First-principles data

HfSi2C3 [Pmm2, No. 25]
functional: HSE06
formation energy from the elements: -0.10 eV/atom

Ag2Cu [P4/nmm, No. 129]
functional: HSE06
remark: without LO-TO splitting
highest Γ-point phonon frequency: 197 1/cm

CrRh3 [P63/mmc, No. 194]
functional: r²SCAN
magnetic moment: 0.38 Bohr magnetons per atom

NbRu3Si4 [R3, No. 146]
functional: LDA
remark: doubtful: it includes the strain energy of another functional's geometry
formation energy from the elements: -0.58 eV/atom

NbPt [P4/mmm, No. 123]
functional: HSE06
lowest zone-center optical phonon frequency (negative if imaginary): 143.4 1/cm

CsSnH [P21/m, No. 11]
functional: PBEsol+SOC
formation energy from the elements: -0.25 eV/atom

AgZnAsO4 [I-4, No. 82]
functional: HSE06+BSE
binding energy Eb of the lowest-energy direct exciton: 0.575 eV
lowest optically allowed excitonic transition energy: 2.747 eV
BSE refractive index at 589 nm: 1.915

full-Heusler TiNi2In
functional: GAM
cell volume per atom: 14.6 Å³/atom